DFT results

[RPBE on rescaled rev-vdW-DF2 geometries] single I-for-Ti substitution 5.1 Å under the mixed Si–Ti termination of TiSi(210), b < c < a setting (remark: the same calculation in rev-vdW-DF2 missed its lab check on pure metals): E_sub (I from HI(g) − ½H2(g), Ti to Ti(s)) = 6.74 eV
[r2SCAN+rVV10 on rescaled rev-vdW-DF2 geometries] hexagonal MoSi2(10-11) surface (Si-terminated) containing one Pd-on-Mo point defect at a depth of 1.2 Å (remark: the same calculation in rev-vdW-DF2 missed its lab check on pure metals): substitution energy of Pd for Mo relative to bulk Pd and bulk Mo = 0.61 eV, E_segr from a like site at 4.6 Å depth to this site (negative if exothermic) = -0.93 eV
[BEEF-vdW on rescaled rev-vdW-DF2 geometries] substitutional Ir at the Ni site 1.6 Å below the Ni/Si-terminated NiSi(010) surface, axis convention b < a < c (remark: the same calculation in rev-vdW-DF2 missed its lab check on pure metals): reaction energy for substituting Ir for Ni, consuming solid Ir and forming ferromagnetic solid Ni = -0.37 eV, E_segr from a like site at 5.0 Å depth to this site (negative if exothermic) = -0.02 eV
[RPBE on rescaled rev-vdW-DF2 geometries] single Rh-for-Ta substitution in the uppermost atomic plane of Ta(110) (remark: the same calculation in rev-vdW-DF2 missed its lab check on pure metals): substitution energy of Rh for Ta relative to bulk Rh and bulk Ta = -1.45 eV, E_segr from a like site at 4.6 Å depth to this site (negative if exothermic) = -0.13 eV
[r2SCAN+rVV10 on rescaled rev-vdW-DF2 geometries] one Pd dopant atom occupying a lattice site in the surface plane of FM Ni(100) (remark: the same calculation in rev-vdW-DF2 missed its lab check on pure metals): reaction energy for substituting Pd for Ni, consuming solid Pd and forming ferromagnetic solid Ni = -0.39 eV, E_segr from a like site at 5.2 Å depth to this site (negative if exothermic) = -0.66 eV
[RPBE on rescaled rev-vdW-DF2 geometries] Rh_Si defect 2.8 Å beneath the Si/Ti-terminated (131) surface of C54 TiSi2, a < b < c setting (remark: the same calculation in rev-vdW-DF2 missed its lab check on pure metals): substitution energy of Rh for Si relative to bulk Rh and bulk Si = 0.32 eV, E_segr from a like site at 4.6 Å depth to this site (negative if exothermic) = -0.58 eV
[rev-vdW-DF2] Ta in place of one Ti atom 2.2 Å below the TiN(100) surface (remark: this method missed its lab check on pure metals): substitution energy of Ta for Ti relative to bulk Ta and bulk Ti = 1.66 eV
[r2SCAN+rVV10 on rescaled rev-vdW-DF2 geometries] substitutional Mo at the Co site 3.8 Å below the Co/Si-terminated CoSi2(110) surface (remark: the same calculation in rev-vdW-DF2 missed its lab check on pure metals; metastable, as the impurity lies lower away from the site): reaction energy for substituting Mo for Co, consuming solid Mo and forming ferromagnetic solid Co = 2.18 eV
[r2SCAN meta-GGA] V substituting for Ti in amorphous Ti47N33O20, averaged over the different sites (remark: not checked against measurements; a learned potential made the glass): site-substitution energy against elemental bulk V and Ti = 1.13 eV
[r2SCAN+rVV10 on rescaled rev-vdW-DF2 geometries] Sc-terminated ScSi(010) with one Sc atom in the surface plane replaced by In, lattice constants c < a < b, In shifts off the site in the relaxed structure (remark: the same calculation in rev-vdW-DF2 missed its lab check on pure metals; run without spin, though it may be magnetic): E_subst for In replacing Sc, with μ(In) = E(InH3, gas) − (3/2)E(H2, gas) and μ(Sc) = E(solid Sc) per atom = -0.09 eV, E_segr from a like site at 4.8 Å depth to this site (negative if exothermic) = -1.00 eV
[BEEF-vdW on rescaled rev-vdW-DF2 geometries] ε-TaN(10-11), N-terminated, with one top-plane N replaced by Sb, relaxed Sb position: off-site (remark: the same calculation in rev-vdW-DF2 missed its lab check on pure metals; metastable, as the impurity lies lower away from the site): E_sub(Sb_N) with μ_Sb = E(SbH3, g) − 3/2 E(H2) and μ_N = E(NH3, g) − 3/2 E(H2) = -0.73 eV, E_segr from a like site at 4.8 Å depth to this site (negative if exothermic) = -8.98 eV
[r2SCAN+rVV10 on rescaled rev-vdW-DF2 geometries] Zn in place of one Al atom 2.1 Å below the Al/Ru-terminated RuAl(110) surface (remark: the same calculation in rev-vdW-DF2 missed its lab check on pure metals; the slab may have a lower magnetic state): substitution energy of Zn for Al relative to bulk Zn and bulk Al = 1.74 eV, E_segr from a like site at 4.2 Å depth to this site (negative if exothermic) = 0.01 eV